DFT results

TiPt2Cu(100) surface (space group I4/mmm, #139), 7.8 Å thick film by DFT (LDA) → theoretical band-gap energy 0.00 eV
Ag2ZnIn2S5(010) surface (space group Cm, #8), 4.0 Å thick film by PBEsol+D3 → EA 3.96 eV